r2SCAN run on cubic PdPtCuSb (palladium platinum copper antimonide) (space group No. 216) finished: average Bader volume per Pd atom = 16.1 Å³, average Bader volume per Pt atom = 19.2 Å³, average Bader volume per Cu atom = 11.5 Å³, average Bader volume per Sb atom = 16.6 Å³
r2SCAN+rVV10 run on Tl2HgI8 (space group C2/m) finished: average Bader volume per Hg atom = 23.3 Å³, average Bader volume per Tl atom = 26.7 Å³, average Bader volume per I atom = 47.8 Å³
r2SCAN run on tetragonal Ta₄CoB (tantalum cobalt boride) (space group No. 124) finished: average Bader volume per Ta atom = 15.3 Å³, average Bader volume per Co atom = 13.9 Å³, average Bader volume per B atom = 11.8 Å³
r2SCAN run on PuCoSn (space group P-62m) finished: average Bader volume per Pu atom = 21.3 Å³, average Bader volume per Co atom = 16.7 Å³, average Bader volume per Sn atom = 22.6 Å³
r2SCAN run on tetragonal Hf-V-Pd compound HfVPd₆ (space group No. 123) finished: average Bader volume per Hf atom = 12.3 Å³, average Bader volume per V atom = 10.5 Å³, average Bader volume per Pd atom = 16.5 Å³
r2SCAN run on hexagonal Sc₁₀Ge₃As₃ (space group No. 189) finished: average Bader volume per Sc atom = 13.1 Å³, average Bader volume per Ge atom = 30.6 Å³, average Bader volume per As atom = 29.7 Å³
r2SCAN run on tetragonal Rh₅Zn₂GeB₂ (space group No. 127) finished: average Bader volume per Rh atom = 15.2 Å³, average Bader volume per Zn atom = 11.0 Å³, average Bader volume per Ge atom = 12.1 Å³, average Bader volume per B atom = 6.7 Å³
r2SCAN+rVV10 run on monoclinic Rb₂PaU₂Se₆ (rubidium protactinium uranium selenide) (space group No. 12) finished: average Bader volume per Rb atom = 29.5 Å³, average Bader volume per Pa atom = 21.8 Å³, average Bader volume per U atom = 22.5 Å³, average Bader volume per Se atom = 38.8 Å³
r2SCAN run on orthorhombic Ta-Fe-Pt compound TaFe₅Pt₆ (space group No. 65) finished: average Bader volume per Ta atom = 12.1 Å³, average Bader volume per Fe atom = 10.4 Å³, average Bader volume per Pt atom = 17.9 Å³
r2SCAN+rVV10 run on monoclinic Cs₂Mg(SCN)₄·2H₂O (space group No. 15) finished: average Bader volume per S atom = 29.9 Å³
r2SCAN run on monoclinic Mg-Ga-Al compound MgGa₂Al₆ (space group No. 12) finished: average Bader volume per Mg atom = 5.9 Å³, average Bader volume per Ga atom = 21.8 Å³, average Bader volume per Al atom = 16.8 Å³
r2SCAN run on hexagonal Y-Co-Al compound YCo₃Al₂ (space group No. 191) finished: average Bader volume per Y atom = 14.8 Å³, average Bader volume per Co atom = 18.7 Å³, average Bader volume per Al atom = 9.2 Å³